Calculated properties

Tl2NpO2Cl4 in C2/m | r²SCAN+rVV10 | magnetic moment 0.1 μB per atom
PdN2F3 in C2/m | r²SCAN+rVV10 | magnetic moment 0.0 μB per atom